Calculated properties

ωB97X-D3(BJ) gives gaseous CoF2(NH2)⁺ (sextet, cation of: amidodifluorocobalt) (remark: a ground state's spin is unsure) a Co–F interatomic distance (central atom to ligand) of 1.684 Å, a Co-N internuclear distance of 2.000 Å, a F-Co-F bond angle of 148 degrees and a bond angle ∠(F–Co–N) of 106 degrees.
ωB97X-D3(BJ) predicts that gaseous CoF2⁻ (triplet, anion of: cobalt difluoride) has a Co–F interatomic distance (central atom to ligand) of 1.815 Å and a F-Co-F bond angle of 180 degrees.
ωB97X-D3(BJ) gives gaseous CoF2(NH2)⁻ (quartet, anion of: amidodifluorocobalt) (remark: a structure keeps a stray imaginary mode) a Co–F interatomic distance (central atom to ligand) of 1.870 Å, a Co-N internuclear distance of 1.892 Å, a F-Co-F bond angle of 119 degrees and a bond angle ∠(F–Co–N) of 120 degrees.
ωB97X-D3(BJ) predicts that gaseous CoF (name: cobalt monofluoride) (remark: a ground state's spin is unsure) has a Co-F internuclear distance of 1.761 Å.